Simulation summary

[r²SCAN] CdIn2SiO6 (space group R-3): lowest optical phonon at the zone centre (negative if imaginary) = 101.3 cm⁻¹, mean lattice thermal conductivity at 300 K = 6.554 W/(m K), lattice thermal conductivity across the c axis at 300 K = 6.225 W/(m K), lattice thermal conductivity along the c axis at 300 K = 7.213 W/(m K), mean lattice thermal conductivity at 300 K with a single isotope of each element = 6.582 W/(m K)
[PET-OMat-S+D3(BJ) (machine-learned potential)] B2BrI5 (space group Pm), at 2 GPa: lowest optical phonon at the zone centre (negative if imaginary) = 33.37 cm⁻¹
[PET-OMat-S (machine-learned potential)] MoN (space group P63/mmc, #194): lowest optical phonon at the zone centre (negative if imaginary) = 108.9 cm⁻¹
[r²SCAN] Cu2CdSnSe3S (space group Cm, #8): lowest optical phonon at the zone centre (negative if imaginary) = 50.30 cm⁻¹
[GGA-PBEsol] CeNiAs (space group P63/mmc): lowest optical phonon at the zone centre (negative if imaginary) = 33.86 cm⁻¹
[r²SCAN] In3GaP3As (space group Pm, #6): lowest optical phonon at the zone centre (negative if imaginary) = 57.54 cm⁻¹
[PET-OMAD-S (machine-learned potential)] Sn3As2SeS5 (space group P1, #1), (010) biaxial strain, ε = -1%: lowest optical phonon at the zone centre (negative if imaginary) = 41.27 cm⁻¹
[HSE] InRh2NiC (space group P4/mmm, #123): lowest optical phonon at the zone centre (negative if imaginary) = 119.4 cm⁻¹
[GGA-PBEsol] MgLa2SiO6 (space group I4/m, #87), (001) biaxial strain, ε = -1.2%: lowest optical phonon at the zone centre (negative if imaginary) = 52.26 cm⁻¹, mean electronic relative permittivity = 4.758, long-wavelength refractive index (mean over directions) = 2.181, birefringence (extraordinary less ordinary index) = 0.048
[r²SCAN+D3(BJ)] NbTe2Br2 (space group P-1, #2), (001) biaxial strain, ε = +4.5%: lowest optical phonon at the zone centre (negative if imaginary) = 48.13 cm⁻¹
[BLYP] LuCo2Ge2 (space group I4/mmm): lowest optical phonon at the zone centre (negative if imaginary) = 82.70 cm⁻¹
[r²SCAN+D3(BJ)] SrBi2O4 (space group C2/m, #12), -1% uniaxial strain parallel to [001]: lowest optical phonon at the zone centre (negative if imaginary) = 35.54 cm⁻¹
[HSE] Fe3Co4Ge (space group P4/mmm, #123), under 8 GPa pressure: lowest optical phonon at the zone centre (negative if imaginary) = 177.2 cm⁻¹
[AM05] Li3NbO4 (space group I-42m, #121): lowest optical phonon at the zone centre (negative if imaginary) = 241.7 cm⁻¹
[HSE] SrAuCuSi2 (space group I-4m2, #119), -1.6% uniaxial strain parallel to [001]: lowest optical phonon at the zone centre (negative if imaginary) = 70.12 cm⁻¹
[DFT-LDA] Cu2HgTiSe4 (space group I-42m, #121): lowest optical phonon at the zone centre (negative if imaginary) = 36.58 cm⁻¹
[GGA-PBEsol] Cs2BaSn2Te4 (space group C2/m, #12): lowest optical phonon at the zone centre (negative if imaginary) = 35.09 cm⁻¹
[HSE] CsI2 (space group C2/m, #12), sheared by +4.5% between the [010] and [100] axes: lowest optical phonon at the zone centre (negative if imaginary) = 10.80 cm⁻¹
[r²SCAN] Be2Hg2ZnS5 (space group I-4m2, #119), -3.6% uniaxial strain parallel to [110]: lowest optical phonon at the zone centre (negative if imaginary) = 16.35 cm⁻¹, mean electronic relative permittivity = 6.569, long-wavelength refractive index (mean over directions) = 2.563
[MACE-MPA-0 (machine-learned potential)] La2Rh3Ni (space group R-3m, #166): lowest optical phonon at the zone centre (negative if imaginary) = 72.86 cm⁻¹
[DFT-LDA] MgBi2Te4 (space group R-3m, #166): lowest optical phonon at the zone centre (negative if imaginary) = 34.66 cm⁻¹
[HSE] wurtzite BeTe, under 2 GPa pressure: lowest optical phonon at the zone centre (negative if imaginary) = 69.66 cm⁻¹
[PET-OMAD-S+D3(BJ) (machine-learned potential)] CsYCdCl6 (space group P312): lowest optical phonon at the zone centre (negative if imaginary) = 29.14 cm⁻¹
[GGA-PBEsol] TaAu (space group P4/nmm), +1.2% uniaxial strain along [100]: lowest optical phonon at the zone centre (negative if imaginary) = 48.13 cm⁻¹
[GGA-PBEsol] Cu2AgZn (space group P4/mmm): lowest optical phonon at the zone centre (negative if imaginary) = 114.4 cm⁻¹
[GGA-PBEsol] Hg6MgS2Se5 (space group R3m, #160): lowest optical phonon at the zone centre (negative if imaginary) = 14.22 cm⁻¹
[HSE] NiGa (space group Cmcm, #63): lowest optical phonon at the zone centre (negative if imaginary) = 59.10 cm⁻¹
[GGA-PBEsol] Sn3Ge2C (space group I-4m2, #119): lowest optical phonon at the zone centre (negative if imaginary) = 43.97 cm⁻¹
[GGA-PBEsol] MgScPt (space group Cmcm, #63): lowest optical phonon at the zone centre (negative if imaginary) = 67.71 cm⁻¹, electron-phonon coupling constant λ = 0.338, electrons' mean free path at 300 K = 6.539 nm
[PET-MAD-S 1.6 (machine-learned potential)] HfSiGe2O8 (space group Cmmm, #65): lowest optical phonon at the zone centre (negative if imaginary) = 97.20 cm⁻¹
[r²SCAN] Mg3Zr2TiN6 (space group C2/m, #12): lowest optical phonon at the zone centre (negative if imaginary) = 56.87 cm⁻¹
[PET-MAD-S 1.6 (machine-learned potential)] TiTa2Si2C5 (space group P3m1): lowest optical phonon at the zone centre (negative if imaginary) = 82.79 cm⁻¹